Ti₂Ta₂Zn in No. 69 by DFT-LDA -> mean density of states in a window of roughly ±0.2 eV centred on EF 1.268 states/eV per atom
W₃Al₈, (100)-cut slab, thickness ≈ 13 Å, indexed as {320} in the underlying tetragonal cell, Cu substituted for the outermost Al by DFT (PBEsol) -> vacuum work function 4.39 eV
(001) MoCoGe surface in No. 62, 6.9-Å-thick slab by HSE06 hybrid DFT -> calculated electronic band gap 0.00 eV
ZrSe₂Br₂ in No. 2, neutral Se vacancy (site 1 of 2), 30-atom simulation cell by r²SCAN+D3(BJ) -> maximum displacement of a host atom from its unrelaxed position 1.132 Å
Hf2TaS4Se2 in P-3m1, Te substituting for S (site 1 of 2), 25% Te by HSE12s -> mean density of states in a window of roughly ±0.4 eV centred on EF 0.287 states/eV per atom
SiC₂N₄ in No. 224, substitutional Re impurity at the Si site, substituted fraction x = 1/8 by TASK -> total spin magnetic moment of the cell 0.994 μB, largest local spin magnetic moment μ_spin 0.613 μB
Hg₂Mg₃ZnSSe₅ in No. 8 by r2SCAN meta-GGA -> electron effective mass m* 0.16 m0
Au4Cu4Ge in I4/mmm by PET-MAD-S 1.6 (machine-learned potential) -> bulk modulus 125 GPa
ZrTa2Ir9 in P4/mmm, neutral Ir vacancy (site 2 of 4), 24-atom cell, from the pure elements by OFR2 (remark: doubtful: it includes the strain energy of another functional's geometry) -> formation enthalpy 3.32 eV
In3GaSb4 in Amm2 by WC -> E_form -0.01 eV atom⁻¹
ScRhGaAl₄ in No. 123, substitutional Cd impurity at the Al site, substituted fraction x = 1/16 by r2SCAN meta-GGA -> mean density of states in a window of roughly ±0.4 eV centred on EF 0.270 states/eV per atom
GeSi6C in R3m, (11-20) surface, 3.7 Å film by DFT-LDA (remark: doubtful: it includes the strain energy of another functional's geometry) -> E_surf 1.02 J m-2